Simulation summary

compound  symmetry  theory  calculated band gap [eV]
Ru2PtIn  I4/mmm  HISS+SOC  0.0